{"compound": "BaCu3InS4", "space_group": "Ama2", "system": "In 3d5/2 core level", "method": "HSE06", "binding energy relative to the valence band maximum [eV]": 441.73}
{"compound": "C2O12P2Sn4", "space_group": "P21/c", "system": "C 1s core level, reference: graphite, in space group 194", "method": "r2SCAN", "binding energy relative to the valence band maximum [eV]": 287.20, "ΔBE [eV]": 2.80, "initial-state CLS [eV]": 1.87, "core-hole screening contribution to the binding energy shift [eV]": 0.93}
{"compound": "eulytine (bismuth orthosilicate)", "system": "Si 2p3/2 core level", "method": "HSE06", "binding energy relative to the valence band maximum [eV]": 98.67}
{"compound": "α-germanium telluride", "space_group": "R3m", "system": "Ge 3d5/2 core level", "method": "HSE06", "binding energy relative to the valence band maximum [eV]": 29.33}